Computed values

When RbTlCu4Cl4I2 [Pm] is calculated with hybrid DFT (HSE06), the mean distance from the Tl site to its 6 nearest neighbours is 3.349 Å.